Computed values

Sr₂Ca₂Bi₂S [I4/mmm] by PBEsol -> elastic Debye temperature 229.0 K
lanthanum tungsten nitride [P2₁/m] by PBEsol -> elastic Debye temperature 320.6 K
Zr₃MoPt₂Si₃ [Amm2] by PBEsol -> elastic Debye temperature 428.4 K
Cs₂CaCdSb₂ [P-4m2] by N12 -> elastic Debye temperature 141.6 K
Ca2SiO4 [Fddd] by HSE06 -> elastic Debye temperature 560.1 K
Al₄P₃N [Pm-3m] by PET-OMat-S (machine-learned potential) -> elastic Debye temperature 661.5 K
TiMoRu₂ [Cmcm] by PBEsol -> elastic Debye temperature 420.5 K
Zn₄SSe₂Te [Pmm2] by Stillinger-Weber (force field) -> elastic Debye temperature 305.0 K
SrLaAgS₃ [C2/m] by PET-OMAD-S (machine-learned potential) -> elastic Debye temperature 243.2 K
BaPdAgGa [R3m] by HSE12s -> elastic Debye temperature 180.7 K
Hf₂CN₄ [P-3m1] by PBEsol -> elastic Debye temperature 290.9 K
MoIr₂Cu [I4/mmm] by r2SCAN -> elastic Debye temperature 387.3 K
MgZnPtO4 [Imma] by PBEsol -> elastic Debye temperature 427.6 K
In₂S₂Se [Immm] by rev-vdW-DF2 -> elastic Debye temperature 246.8 K
Sc₄Sb₃Se [Cmmm] by PBEsol -> elastic Debye temperature 322.5 K
Cs₃AuCl₂ [I4/mmm] by PBEsol -> elastic Debye temperature 111.1 K
Be₂AuGaSe₄ [I-42m] by PBEsol -> elastic Debye temperature 276.0 K
Ni5Sn [Cmmm] by PBEsol -> elastic Debye temperature 406.5 K
NiWF₆ [R-3] by r2SCAN -> elastic Debye temperature 283.3 K
CdScAsSe [R3m] by PBEsol -> elastic Debye temperature 162.1 K
V₂RhC [R-3m] by PBEsol -> elastic Debye temperature 578.5 K
Al₃BN₂As₂ [Cm] by PBEsol -> elastic Debye temperature 545.6 K
Sr₂CdB₂O₆ [C2/m] by HISS -> elastic Debye temperature 433.6 K
RbRhTe₂ [R-3m] by PBEsol -> elastic Debye temperature 208.4 K